Computed values

the reaction SiHCl3* → SiHCl2* + Cl* on Si-terminated Mo3Si(110) precovered with 5.9 I per nm² (1.35 nm² cell) was studied in harmonic transition-state theory on r2SCAN+rVV10//rev-vdW-DF2 (remark: the same calculation in rev-vdW-DF2 missed its lab check on clean surfaces' barriers; an adsorbed state may be short-lived; the layer rearranges into a higher form than its reference, and a lower one may exist; only an estimate, as no saddle converged), where its log10 k_b (s⁻¹ per site, unit coverages) at 300 °C equals 9.6.
Within harmonic transition-state theory on rev-vdW-DF2, the splitting of adsorbed Ta(NH)I3 into adsorbed TaNI3 and one hydrogen adatom on the nitrogen-terminated (10-11) plane of epsilon-phase TaN (remark: this method missed its lab check on barriers; further bonds break past the saddle) is found to have a log10 k_b (s⁻¹ per site, unit coverages) at 300 °C of -13.9.
Within harmonic transition-state theory on optB88-vdW//rev-vdW-DF2, the ALD surface step CH3OH* + Cl* → CH3O* + HCl* on Mo(110) with 8.9 nm⁻² of preadsorbed Cl (1.12 nm² surface supercell) (remark: the same calculation in rev-vdW-DF2 missed its lab check on clean surfaces' barriers; the layer rearranges into a higher form than its reference, and a lower one may exist; the saddle has no imaginary mode on a rigid slab) is found to have a log10 k_b (s⁻¹ per site, unit coverages) at 300 °C of 3.4.
H2* + F* → HF* + H* on Rh(111) predosed to 11.9 F per nm² (1.01 nm² surface supercell) was studied in harmonic transition-state theory on r2SCAN+rVV10//rev-vdW-DF2 (remark: the same calculation in rev-vdW-DF2 missed its lab check on clean surfaces' barriers; an adsorbed state may be short-lived; the slab's lower magnetic state isn't used), where its log10 k_b (s⁻¹ per site, unit coverages) at 300 °C equals -2.9.
the ALD surface step SiH4* + Cl* → SiH3* + HCl* on Ir(111) with 7.8 nm⁻² of preadsorbed Cl (1.03 nm² surface supercell) was studied in harmonic transition-state theory on r2SCAN+rVV10//rev-vdW-DF2 (remark: the same calculation in rev-vdW-DF2 missed its lab check on clean surfaces' barriers; a bond is so stretched that an adsorbate may be little more than its pieces; the layer rearranges into a higher form than its reference, and a lower one may exist; an adsorbed state may be short-lived; the search may have missed a lower arrangement of the layer; only an estimate, as no saddle converged), where its log10 k_b (s⁻¹ per site, unit coverages) at 300 °C equals 0.2.
the reaction cyclo[C(CHCH2)CHCHCHCH]* → cyclo[C(CCH2)CHCHCHCH]* + H* on Ni-terminated δ-Ni2Si(100) (axes b < a < c) precovered with 15.3 Si per nm² (1.05 nm² surface supercell) was studied in harmonic transition-state theory on r2SCAN+rVV10//rev-vdW-DF2 (remark: the same calculation in rev-vdW-DF2 missed its lab check on clean surfaces' barriers; the surface itself rearranges; the barrier may be too high, as the path starts above the reactants' lowest state), where its log10 k_b (s⁻¹ per site, unit coverages) at 300 °C equals 1.0.
the reaction W(C6H6)2* + O* → W(cyclo[CCHCHCHCHCH])(C6H6)* + OH* on W(110) was studied in harmonic transition-state theory on optB88-vdW//rev-vdW-DF2 (remark: the same calculation in rev-vdW-DF2 missed its lab check on barriers; an adsorbate's ring lies on the surface, and has nearly left its metal), where its log10 k_b (s⁻¹ per site, unit coverages) at 300 °C equals -25.8.
Within harmonic transition-state theory on optB88-vdW//rev-vdW-DF2, the reaction HfCp(NH)Cl3* → Hf(HCl)CpNCl2* on Hf/N-terminated HfN(100) (remark: the same calculation in rev-vdW-DF2 missed its lab check on barriers; an adsorbate's ring lies on the surface, and has nearly left its metal; probably too high; no saddle, and the path may rise further) is found to have a log10 k_r (s⁻¹) for the reverse reaction at 300 °C of 9.7.